When the aqueous conversion of [Co(HO2)(H2O2)(O2)(H2O)3] (octahedral, quintet, ligand bound by 2 O and 1 OH, protonated at O ×2 and coordinated O) to [Co(HO2)3(H2O)3] (octahedral, singlet, ligand bound by 3 O, protonated at O ×3) (balanced by liquid water; ligand, in any protonation state: peroxide) is calculated with LC-ωPBE-D3(BJ)/SMD//B3LYP-D4 with no outer waters (remark: not checked against measurements; a ligand is largely a radical, so the oxidation state is only formal), the standard Gibbs energy change (ΔG°, 25 °C) is 42.2 kJ/mol.